RuSi [Pm-3m], Ta diffusion by exchange with a vacancy, on the Si sublattice, in a pair with one Si vacancy / DFT-r2SCAN / Bader charge of Ta in the lowest-energy configuration 1.51 e / Ta magnetic moment in the lowest-energy configuration 0 μ_B / ΔV_rel (ground state) 1.3 Å³ / shortest Ta–Ru interatomic distance in the most stable configuration 2.55 Å / shortest Ta–Si interatomic distance in the most stable configuration 2.91 Å
clean Ta(110) surface, surface Ta atom (bonded to 10 Ta, and to N of the adsorbate; 0.3 Å above the adsorbate-free surface's top heavy atom) beside intact adsorbed SiMe3(NMe2), 0.81 nm⁻² coverage / r2SCAN on r2SCAN+rVV10 geometries / ground-state QTAIM charge of Ta 0.20 e / final-state partial charge on Ta from Bader analysis, including the charge of the core hole -0.48 e
one Ta atom on free-standing pristine monolayer 1H-WSe2, at 4% biaxial tension, where it lands / r2SCAN+rVV10 / electrons lost by Ta according to Bader charge analysis 0.78 e / Hirshfeld atomic spin moment, Ta 2.92 μ_B / N↑ − N↓ 5 μ_B / nearest-neighbor Ta–Se distance 2.52 Å / nearest-neighbor Ta–W distance 3.06 Å
clean, distorted cubic TaN(100) surface, surface Ta atom (bonded to 4 N, and to P of the adsorbate; 0.7 Å below the adsorbate-free surface's top heavy atom; one of 2 alike) beside reacted PCl3 (split into P (on N and Ta) and 3 × Cl (on Ta)), 0.65 nm⁻² coverage / r2SCAN on r2SCAN+rVV10 geometries (remark: the thin slab distorts; the surface is metastable, as it has a lower form; other products may be lower) / ground-state QTAIM charge of Ta 1.60 e / final-state partial charge on Ta from Bader analysis, including the charge of the core hole 1.03 e
amorphous InGaZnO4 with 6.9 OH groups/nm², Ta atom (in C8H20N2OTa; bonded to 2 N and O, and to 3 O of the surface) of the adsorbed product of the step O-Ta(NtBu)(NEt2)2* + H2O → O-Ta(NtBu)(NEt2)(OH)* + HNEt2 (earlier: Ta(NtBu)(NEt2)3 binds at O-H and loses NEt2 as HNEt2), 0.86 nm⁻² coverage / r2SCAN on r2SCAN+rVV10 geometries (remark: one small patch, and a learned potential made the glass; the surface is metastable, as it has a lower form; the product may have lower forms) / ground-state QTAIM charge of Ta 2.60 e / final-state partial charge on Ta from Bader analysis, including the charge of the core hole 2.42 e / ΔN_Bader of the adsorbate (core-hole state minus ground state, overestimates charge transfer) 0.34
wurtzite GaN, Ta_i defect, charge +3, atom: Ta with 5 N at 1.97 to 2.72 Å and 1 Ga at 2.42 Å, part of the defect / DFT-r2SCAN (remark: metastable, as the same atoms form a lower defect) / Ta Bader charge q (ground state) 2.21 e
clean Al(111) surface, Ta atom (bonded to 5 Cl, and to 4 Al of the surface) of intact adsorbed TaCl5, 0.91 nm⁻² coverage / r2SCAN on r2SCAN+rVV10 geometries / ground-state QTAIM charge of Ta 1.50 e / final-state partial charge on Ta from Bader analysis, including the charge of the core hole 0.81 e / ΔN_Bader of the adsorbate (core-hole state minus ground state, overestimates charge transfer) 1.48
TiSi [Pnma], Ta_Ti defect / DFT-r2SCAN / QTAIM atomic charge q(Ta) 0.88 e / magnetic moment on the Ta atom 0 μ_B / trace of the relaxation volume tensor 0.4 Å³ / shortest Ta-Si interatomic distance 2.58 Å / shortest Ta-Ti interatomic distance 3.17 Å
α-cristobalite SiO2(101) with 4.9 single silanols per nm², Ta atom (in C6H20N4Ta; bonded to 4 N, and to O of the surface) of the adsorbed product of the step O-Ta(NMe2)4* + NH3 → O-Ta(NH2)(NMe2)3* + HNMe2 (earlier: Ta(NMe2)5 binds at O-H and loses NMe2 as HNMe2), coverage 0.61 per nm² / r2SCAN on r2SCAN+rVV10 geometries (remark: the product may have lower forms) / ground-state QTAIM charge of Ta 2.63 e / final-state partial charge on Ta from Bader analysis, including the charge of the core hole 2.37 e / ΔN_Bader of the adsorbate (core-hole state minus ground state, overestimates charge transfer) 0.21